Calculated properties

Formula	Symmetry	System	Theory	Result
(BixIn1−x)2Se3 (x = 0.75)	R-3m	random mixed crystal	r2SCAN+rVV10	mixing energy 4.2 meV/atom; interaction parameter 0.057 eV per shared site; density 7.15 g/cm³; volume above Vegard's law 0.3 %
CdxMg1−xSiAs2 (x = 0.893)	I-42d	random mixed crystal	r2SCAN meta-GGA	mixing energy -0.2 meV/atom; interaction parameter -0.010 eV per shared site; density 4.88 g/cm³; volume above Vegard's law 0.0 %
(AlxSc1−x)2O3 (x = 0.625)	R-3c	random mixed crystal	r2SCAN meta-GGA	mixing energy 73.5 meV/atom; interaction parameter 0.784 eV per shared site; density 3.97 g/cm³; volume above Vegard's law 0.6 %
InTa0.75Nb0.25O4	P2/c	random alloy	r2SCAN meta-GGA	mixing energy -0.1 meV/atom; interaction parameter -0.002 eV per shared site; density 7.73 g/cm³; volume above Vegard's law 0.0 %
Ba0.486Ca0.514F2	Fm-3m	random alloy	r2SCAN meta-GGA	mixing energy 54.8 meV/atom; interaction parameter 0.659 eV per shared site; density 4.22 g/cm³; volume above Vegard's law 0.9 %
AgAlxSc1−xO2 (x = 0.5)	R-3m	random mixed crystal	r2SCAN meta-GGA	mixing energy 35.4 meV/atom; interaction parameter 0.566 eV per shared site; density 5.92 g/cm³; volume above Vegard's law -0.2 %
Ti2Ga0.25Ge0.75C	P6_3/mmc	random mixed crystal	r2SCAN meta-GGA	mixing energy -8.0 meV/atom; interaction parameter -0.171 eV per shared site; density 5.58 g/cm³; volume above Vegard's law -0.1 %
V1.875Mn0.125O5	Pmmn	random alloy	r2SCAN+rVV10	mixing energy 2.4 meV/atom; interaction parameter 0.141 eV per shared site; net spin moment 0.04 μB/atom; density 3.51 g/cm³; volume above Vegard's law 0.0 %
(GdxY1−x)2WO6 (x = 0.125)	P2_12_12_1	random mixed crystal	r2SCAN meta-GGA	mixing energy 0.4 meV/atom; interaction parameter 0.018 eV per shared site; net spin moment 0.00 μB/atom; density 6.71 g/cm³; volume above Vegard's law 0.0 %
MoxW1−xSe2 (x = 0.111)	P6_3/mmc	random mixed crystal	r2SCAN+rVV10	mixing energy -0.5 meV/atom; interaction parameter -0.016 eV per shared site; density 8.90 g/cm³; volume above Vegard's law 0.0 %
BaSixGe1−xO3 (x = 0.375)	P2_12_12_1	random mixed crystal	r2SCAN meta-GGA	mixing energy 2.9 meV/atom; interaction parameter 0.061 eV per shared site; density 4.79 g/cm³; volume above Vegard's law 0.1 %
Sn(O1−xSx)2 (x = 0.0595)	P4_2/mnm	random mixed crystal	r2SCAN meta-GGA	mixing energy 68.3 meV/atom; interaction parameter 1.829 eV per shared site; density 6.70 g/cm³; volume above Vegard's law -0.2 %
BaAgBi1−xPx (x = 0.267)	P6_3/mmc	random mixed crystal	r2SCAN+rVV10	mixing energy 20.2 meV/atom; interaction parameter 0.310 eV per shared site; density 7.29 g/cm³; volume above Vegard's law 0.5 %
Co0.254Rh0.746	Fm-3m	random alloy	r2SCAN meta-GGA	mixing energy 41.1 meV/atom; interaction parameter 0.217 eV per shared site; net spin moment 0.81 μB/atom; density 11.54 g/cm³; volume above Vegard's law 2.0 %
Cd0.938Ti0.062S	P63mc	random alloy	r2SCAN+rVV10	mixing energy 21.0 meV/atom; interaction parameter 0.716 eV per shared site; net spin moment 0.06 μB/atom; density 4.68 g/cm³; volume above Vegard's law 1.4 %
FeTiO3	R-3c	random mixed crystal	r2SCAN+U	mixing energy -120.2 meV/atom; interaction parameter -1.202 eV per shared site; net spin moment 0.00 μB/atom; density 4.74 g/cm³; volume above Vegard's law 1.6 %
Ba3V0.7Nb1.3O8	R-3m	random mixed crystal	r2SCAN meta-GGA	mixing energy 2.6 meV/atom; interaction parameter 0.075 eV per shared site; density 5.27 g/cm³; volume above Vegard's law -0.1 %
LuxY1−xVO3 (x = 0.875)	Pnma	random mixed crystal	r2SCAN+U	mixing energy 0.6 meV/atom; interaction parameter 0.028 eV per shared site; net spin moment 0.40 μB/atom; density 7.95 g/cm³; volume above Vegard's law 0.0 %
Pt0.952Nb0.048Se2	P-3m1	random alloy	r2SCAN+rVV10	mixing energy 17.4 meV/atom; interaction parameter 1.154 eV per shared site; density 8.96 g/cm³; volume above Vegard's law 1.4 %
Pt0.5Pd0.5S	P42/m	random alloy	r2SCAN meta-GGA	mixing energy -3.1 meV/atom; interaction parameter -0.025 eV per shared site; density 8.77 g/cm³; volume above Vegard's law 0.1 %
Ca4Bi0.467As1.533O	I4/mmm	random mixed crystal	r2SCAN+rVV10	mixing energy 9.7 meV/atom; interaction parameter 0.189 eV per shared site; density 3.96 g/cm³; volume above Vegard's law 0.3 %
TixSc1−xRh3 (x = 0.5)	Pm-3m	random mixed crystal	r2SCAN meta-GGA	mixing energy 2.9 meV/atom; interaction parameter 0.046 eV per shared site; density 10.26 g/cm³; volume above Vegard's law 0.1 %
Ta1.75Nb0.25O5	C2/c	random alloy	r2SCAN meta-GGA	mixing energy 0.4 meV/atom; interaction parameter 0.013 eV per shared site; density 8.31 g/cm³; volume above Vegard's law 0.0 %
GdxEr1−xVO4 (x = 0.75)	I4_1/amd	random mixed crystal	r2SCAN meta-GGA	mixing energy 1.4 meV/atom; interaction parameter 0.045 eV per shared site; net spin moment without the 4f moments of Er 0.00 μB/atom; density 5.61 g/cm³; volume above Vegard's law 0.0 %
Fe0.5Mn0.5Si	P213	random alloy	r2SCAN meta-GGA	mixing energy 1.1 meV/atom; interaction parameter 0.008 eV per shared site; net spin moment 0.77 μB/atom; density 6.10 g/cm³; volume above Vegard's law -0.3 %
Nb1−xCrx (x = 0.5)	Im-3m	random mixed crystal	r2SCAN meta-GGA	mixing energy 194.1 meV/atom; interaction parameter 0.777 eV per shared site; density 7.70 g/cm³; volume above Vegard's law 1.7 %
MoxW1−xB (x = 0.5)	Cmcm	random mixed crystal	r2SCAN meta-GGA	mixing energy -6.8 meV/atom; interaction parameter -0.054 eV per shared site; density 12.12 g/cm³; volume above Vegard's law 0.0 %
Ge1−xSnx (x = 0.889)	Fd-3m	random mixed crystal	r2SCAN meta-GGA	mixing energy 19.2 meV/atom; interaction parameter 0.194 eV per shared site; density 5.57 g/cm³; volume above Vegard's law 0.1 %
Zn0.75Mg0.25GeP2	I-42d	random alloy	r2SCAN meta-GGA	mixing energy 8.6 meV/atom; interaction parameter 0.184 eV per shared site; density 3.85 g/cm³; volume above Vegard's law 0.0 %
WxRh1−xO2 (x = 0.5)	P4_2/mnm	random mixed crystal	r2SCAN+U	mixing energy -113.8 meV/atom; interaction parameter -1.365 eV per shared site; net spin moment 0.20 μB/atom; density 8.82 g/cm³; volume above Vegard's law -0.2 %
CaVxTi1−xO3 (x = 0.5)	Pnma	random mixed crystal	r2SCAN+U	mixing energy 2.8 meV/atom; interaction parameter 0.056 eV per shared site; net spin moment 0.00 μB/atom; density 4.16 g/cm³; volume above Vegard's law 0.2 %
GdTixMn1−xO3 (x = 0.5)	Pnma	random mixed crystal	r2SCAN+U	mixing energy -61.6 meV/atom; interaction parameter -1.232 eV per shared site; net spin moment 0.90 μB/atom; density 7.07 g/cm³; volume above Vegard's law 2.4 %